Within r²SCAN, CSi5 [P3m1] is found to have a density of states within about 0.2 eV of the Fermi level of 0.101 states/eV per atom.

SnGe [C2/m] was studied in PET-OMat-S (machine-learned potential) (remark: metallic, and in good metals electrons carry most of the heat; the lattice part leaves out scattering by electrons, so may be too high), where its mean lattice thermal conductivity at 300 K equals 15.78 W/(m K) and its mean lattice thermal conductivity at 300 K with a single isotope of each element equals 16.69 W/(m K).

Experiment gives BaAl2S4 (cubic, Pa-3) a band gap of 4.1 eV. Within SG4, BaAl2S4 [I422] is found to have a calculated band gap of 3.8 eV.

Within LAK, tetragonal Co<sub>2</sub>HfSi<sub>2</sub> [I4/mmm] is found to have a density of states within about 0.2 eV of the Fermi level of 0.386 states/eV per atom.